Q: What does DFT-LDA give for Ga-doped wurtzite Al0.75Sc0.25N with Ga on 25% of cation sites (stress-free, one quasi-random Al24Sc12Ga12N48 cell, single domain) (remark: not checked against measurements)?
A: The e33 is 2.07 C/m2, the e31 is -0.70 C/m2, the e15 is -0.31 C/m2 and the effective piezoelectric stress coefficient e31,f of a clamped film is -1.78 C/m2.

Q: What does harmonic transition-state theory on optB88-vdW//rev-vdW-DF2 give for the reaction RuO4* → RuO3* + O* on Al-terminated RuAl(100) precovered with 16.7 O per nm² (1.07 nm² cell) (remark: the same calculation in rev-vdW-DF2 missed its lab check on clean surfaces' barriers; the surface itself rearranges; the layer rearranges into a lower form than its reference; an adsorbed state may be short-lived; the layer has a lower arrangement that the search missed; may be too fast, as any rise to the separated fragments isn't counted; a reactant or product has no intact minimum)?
A: The log10(k_rev/s⁻¹) at 300 °C, per site at unit coverages is -7.6.